Calculated properties

1. amorphous InGaZnO4, Ga atom (neighbours O at 1.80, 1.83 and 1.84 Å; H at 1.66 Å; nearest metal Zn at 2.91 Å; 1.66 Å from the defect) at an O vacancy holding one H (charge +1; as H on metal; the missing O was bonded to 1 In, 1 Ga and 1 Zn; nearest metals Ga at 2.0 Å, Zn at 2.0 Å, In at 2.5 Å, Zn at 3.2 Å and In at 3.4 Å): r²SCAN (remark: not checked against measurements; a learned potential made the glass; without the cell's charged background, about 0.2 eV higher per unit of positive charge; with the core hole its sign may differ) ΔEB(Ga 1s, initial state) with respect to the pristine-film Ga average 0.10 eV, Ga 1s binding energy shift without final-state effects, relative to the same atom in the absence of the defect 0.55 eV
2. amorphous Ga2O3 (a-Ga2O3), Ga atom (with a share of the trapped electrons; neighbours O at 1.86, 1.90 and 1.98 Å; nearest metal Ga at 2.40 Å; 2.73 Å from the defect) at interstitial H (charge -1; as a hydroxyl; nearest metals Ga at 2.5 Å, Ga at 2.5 Å, Ga at 2.6 Å, Ga at 2.7 Å and Ga at 2.7 Å): r²SCAN (remark: not checked against measurements; a learned potential made the glass; metals trap two of the electrons, and in HSE06 such forms are almost never as stable as charge +1; includes a lasting rearrangement of the glass; without the cell's charged background, about 0.2 eV higher per unit of positive charge; with the core hole its sign may differ) ΔEB(Ga 1s, initial state) with respect to the pristine-film Ga average 0.00 eV, Ga 1s binding energy shift without final-state effects, relative to the same atom in the absence of the defect -0.07 eV